First-principles data

Task: estimate the r2SCAN+rVV10 result for rhombohedral In3Se4 (R-3m, no. 166) (at 300 K).
Answer: frequency at 50% cumulative lattice thermal conductivity 46 cm-1 and frequency at 90% cumulative lattice thermal conductivity 127 cm-1

Q: What does HSE06 with spin–orbit coupling give for tetragonal ordered ZnGe0.5Si0.5P2 (I-4, no. 82)?
A: The ratio of electrical conductivity to relaxation time at 900 K without doping is 6.6e-05 ×10¹⁸ per Ω m s.

Task: estimate the HSE06 with spin–orbit coupling result for free holes in trigonal Ga2Ca2Se2S3 (P-3m1, no. 164).
Answer: thermoelectric power (TEP) at 900 K with doping of 1e+18 per cubic centimetre 674 uV/K, thermoelectric power (TEP) at 900 K with doping of 1e+19 per cubic centimetre 476 uV/K, thermoelectric power (TEP) at 900 K with doping of 1e+20 per cubic centimetre 280 uV/K and thermoelectric power (TEP) at 900 K with doping of 1e+21 per cubic centimetre 101 uV/K

Q: What does r2SCAN+rVV10 give for trigonal CaI2 (P-3m1, no. 164) (at 300 K)?
A: The cubic anharmonic force as a percentage of the harmonic force at classical thermal displacements is 25, the percentage share of four-phonon interactions in the scattering of heat-conducting phonons is 17 and the percentage of lattice thermal conductivity from wave-like tunnelling is 2.

Task: estimate the r2SCAN with spin–orbit coupling result for holes in chalcopyrite CuAlSe2 (I-42d).
Answer: thermoelectric power (TEP) at 300 K with doping of 1e+18 per cubic centimetre 510 uV/K, thermoelectric power (TEP) at 300 K with doping of 1e+19 per cubic centimetre 320 uV/K, thermoelectric power (TEP) at 300 K with doping of 1e+20 per cubic centimetre 171 uV/K and thermoelectric power (TEP) at 300 K with doping of 1e+21 per cubic centimetre 83 uV/K

Q: What does r²SCAN give for tetragonal Al4CON2 (I-42m, no. 121)?
A: The high-frequency dielectric constant ε∞ is 4.62, the lattice contribution to the permittivity ε_latt is 4.56, the refractive index n is 2.15, the birefringence δ is 0.014, the reflectance in the transparent region below the gap is 0.133 and the electronic polarizability is 11.3 Å³ per formula unit.

Task: estimate the HSE06 with spin–orbit coupling result for MgP4 (P21/c).
Answer: ratio of electrical conductivity to relaxation time at 600 K without doping 5e-05 ×10¹⁸ per Ω m s and ratio of electrical conductivity to relaxation time at 900 K without doping 0.0051 ×10¹⁸ per Ω m s

Q: What does r2SCAN with spin–orbit coupling give for electrons in the conduction band of orthorhombic SnO2 (Pbcn, no. 60)?
A: The thermoelectric power (TEP) at 300 K with doping of 1e+18 per cubic centimetre is -299 uV/K, the thermoelectric power (TEP) at 300 K with doping of 1e+19 per cubic centimetre is -125 uV/K and the thermoelectric power (TEP) at 300 K with doping of 1e+20 per cubic centimetre is -34 uV/K.

Task: estimate the r2SCAN+U result for CrSnAsO6 (P42nm) (at 300 K).
Answer: lattice thermal conductivity along the a axis within a single 100 nm grain 13 W m-1 K-1, lattice thermal conductivity κL of an individual 100 nm crystallite along the b axis 13 W m-1 K-1 and c-axis lattice thermal conductivity of a single 100 nm grain 13 W m-1 K-1

Q: What does r²SCAN give for orthorhombic SbO5As (P212121, no. 19)?
A: The electron Fröhlich coupling constant is 1.79, the electron polaron binding energy Ep is 121 meV, the electron polaron mass is 0.60 m_e, the Fröhlich coupling constant α for holes is 8.87 and the effective LO phonon energy ħω_LO is 66 meV.

Q: What does r²SCAN give for orthorhombic WMg2CaN4 (Pmn21, no. 31) (at 300 K)?
A: The frequency at 50% cumulative lattice thermal conductivity is 61 cm-1 and the frequency at 90% cumulative lattice thermal conductivity is 181 cm-1.

Task: estimate the r²SCAN result for tetragonal InScAg2S4 (I-4, no. 82).
Answer: maximum phonon wavenumber 392 cm-1, ωLO,max at Γ 392 cm-1, average phonon frequency ⟨ω⟩ 179 cm-1, Debye temperature from the mean lattice vibrational frequency 343 K, width of the widest forbidden frequency range between phonon bands 34 cm-1 and zero-point energy correction 33.3 meV per atom

Q: What does r²SCAN give for HoCoSi2 (Cmcm)?
A: The vibrational Helmholtz free energy at 50 K is 42 meV per atom, the vibrational Helmholtz free energy at 100 K is 39 meV per atom, the vibrational Helmholtz free energy at 200 K is 24 meV per atom, the vibrational Helmholtz free energy at 298 K is 0.0 meV per atom, the vibrational Helmholtz free energy at 600 K is -115 meV per atom and the vibrational Helmholtz free energy at 1000 K is -327 meV per atom.

Task: estimate the r²SCAN result for cubic IrMgBa2O6 (Fm-3m, no. 225).
Answer: maximum phonon wavenumber 745 cm-1, average phonon frequency ⟨ω⟩ 316 cm-1, Debye temperature from the mean lattice vibrational frequency 606 K, width of the widest forbidden frequency range between phonon bands 94 cm-1, zero-point energy correction 58.8 meV per atom and specific heat cv at 298 K 0.341 J g⁻¹ K⁻¹

Q: What does r²SCAN give for ZrGa2 (Cmmm)?
A: The ρ(300 K) is 21 μΩ-cm.

Q: What does r2SCAN with spin–orbit coupling give for tetragonal GaInZnSe4 (I-4, no. 82)?
A: The intrinsic carrier concentration ni at T = 900 K is 1.2e+15 cm^-3.

Q: What does r2SCAN+U give for FeAl2O4 (I41/amd) (at 300 K)?
A: The median mean free path of heat carriers is 55 nm, the median vg of heat-carrying phonons is 4.2 km s⁻¹ and the median lifetime of the phonons responsible for heat conduction is 11 ps.

Q: What does r2SCAN+rVV10 give for monoclinic PtMnSe4 (C2/m, no. 12) (at 600 K)?
A: The median mean free path of heat carriers is 26 nm, the median vg of heat-carrying phonons is 2.1 km s⁻¹ and the median lifetime of the phonons responsible for heat conduction is 11 ps.

Q: What does r²SCAN give for α-Zr (P63/mmc)?
A: The resistivity temperature coefficient α at 300 K is 0.35 % per K, the electrical resistivity at 77 K is 8.0 μΩ-cm, the lowest 8 nm nanowire resistivity among the three axes at 300 K is 54 μΩ-cm, the current-weighted electron mean free path at 300 K is 3.9 nm, the Drude momentum relaxation time at 300 K is 7.0 fs and the carrier thermal conductivity at 300 K according to the Wiedemann–Franz law is 17 W m-1 K-1.

Task: estimate the r²SCAN result for trigonal ZrLaSbO6 (P312, no. 149) (at 300 K).
Answer: lattice thermal conductivity along the a axis within a single 100 nm grain 4.1 W m-1 K-1, lattice thermal conductivity κL of an individual 100 nm crystallite along the b axis 4.1 W m-1 K-1 and c-axis lattice thermal conductivity of a single 100 nm grain 3.5 W m-1 K-1

Q: What does HSE06 with spin–orbit coupling give for electrons in the conduction band of cubic PdBaSi (P213, no. 198)?
A: The thermoelectric power (TEP) at 300 K with doping of 1e+18 per cubic centimetre is 8 uV/K, the thermoelectric power (TEP) at 300 K with doping of 1e+19 per cubic centimetre is 8 uV/K, the thermoelectric power (TEP) at 300 K with doping of 1e+20 per cubic centimetre is 8 uV/K and the thermoelectric power (TEP) at 300 K with doping of 1e+21 per cubic centimetre is 6 uV/K.

Task: estimate the r²SCAN result for triclinic CdLiBO3 (P-1, no. 2).
Answer: maximum phonon wavenumber 1379 cm-1, ωLO,max at Γ 1378 cm-1, average phonon frequency ⟨ω⟩ 483 cm-1, Debye temperature from the mean lattice vibrational frequency 927 K, width of the widest forbidden frequency range between phonon bands 249 cm-1 and zero-point energy correction 89.9 meV per atom

Q: What does HSE06 with spin–orbit coupling give for holes in BaZnTiSe4 (P4/nbm)?
A: The thermoelectric power (TEP) at 900 K with doping of 1e+18 per cubic centimetre is 688 uV/K, the thermoelectric power (TEP) at 900 K with doping of 1e+19 per cubic centimetre is 490 uV/K, the thermoelectric power (TEP) at 900 K with doping of 1e+20 per cubic centimetre is 294 uV/K and the thermoelectric power (TEP) at 900 K with doping of 1e+21 per cubic centimetre is 114 uV/K.

Task: estimate the r2SCAN+rVV10 and r2SCAN result for hexagonal CuBaAs (P-6m2, no. 187).
Answer: maximum longitudinal piezoelectric coefficient e33* 0.30 C m⁻², longitudinal d_max 3.4 pC/N, maximum shear piezoelectric charge constant 6.8 pC/N, absolute hydrostatic piezoelectric constant dh 0.0 pC/N, largest longitudinal piezoelectric voltage constant 19.9 mV m/N and maximum k_t² 0.4 %

Q: What does r²SCAN give for monoclinic TaO2F (Cc, no. 9)?
A: The high-frequency dielectric constant ε∞ is 3.96, the lattice contribution to the permittivity ε_latt is 39.9, the refractive index n is 1.99, the birefringence δ is 0.353, the reflectance in the transparent region below the gap is 0.109 and the electronic polarizability is 7.00 Å³ per formula unit.

Q: What does HSE give for tetragonal BeAg2GeSe4 (I-4, no. 82)?
A: The high-frequency dielectric constant ε∞ is 7.18, the refractive index n is 2.68, the birefringence δ is 0.038, the reflectance in the transparent region below the gap is 0.208 and the electronic polarizability is 29.6 Å³ per formula unit.

Q: What does r2SCAN+U give for monoclinic CaMnS2O8 (C2/m, no. 12) (remark: has imaginary modes)?
A: The softest phonon mode frequency (negative if unstable) is -48 cm-1, the maximum phonon wavenumber is 1254 cm-1 and the ωLO,max at Γ is 1254 cm-1.

Task: estimate the r2SCAN with spin–orbit coupling result for electrons in Ba3(BO3)(PO4) (P63mc).
Answer: thermoelectric power (TEP) at 600 K with doping of 1e+18 per cubic centimetre -536 uV/K, thermoelectric power (TEP) at 600 K with doping of 1e+19 per cubic centimetre -339 uV/K, thermoelectric power (TEP) at 600 K with doping of 1e+20 per cubic centimetre -154 uV/K and thermoelectric power (TEP) at 600 K with doping of 1e+21 per cubic centimetre -36 uV/K

Task: estimate the r2SCAN+rVV10 result for monoclinic SnPdSe3 (C2/m, no. 12) (at 300 K).
Answer: median phonon group velocity (heat-carrying modes, minimum-κ direction) 0.73 km s⁻¹ and median phonon scattering time for heat-carrying modes in the direction of poorest heat conduction 26 ps

Task: estimate the r²SCAN result for monoclinic Lu(CH3ON)2(HCO2)3 (C2, no. 5).
Answer: largest effective e31 of a substrate-clamped film 0.18 C m⁻² and maximum energy harvesting figure of merit 0.6 GPa

Task: estimate the r²SCAN result for sulvanite VCu3S4 (P-43m, no. 215).
Answer: powder SHG coefficient 3.16 pm/V, d_max for E(2ω) ∥ E(ω) 4.32 pm/V, refractive index n 2.615 and Miller's rule coefficient Δ 0.016 pm/V

Task: estimate the r²SCAN result for orthorhombic AlIn2N3 (Cmc21, no. 36) (remark: signs depend on the cell's orientation).
Answer: r33 -2.01 pm/V, r13 1.27 pm/V, r51 0.75 pm/V, r23 0.74 pm/V and r42 0.33 pm/V